PtPdSi in F-43m | GGA-PBEsol | average volume per atom: 15.2 A^3/atom
CoNiHf₃Si₄ in Cm | PET-OMat-S (machine-learned potential) | Hill-averaged shear modulus GH: 61.82 GPa | Young's modulus E in the Hill approximation: 164.7 GPa | Poisson's ratio (Hill): 0.333 | longitudinal sound velocity vl (polycrystalline): 5.132 km/s | transverse elastic wave velocity in the polycrystal: 2.571 km/s | Debye temperature (elastic): 347.4 K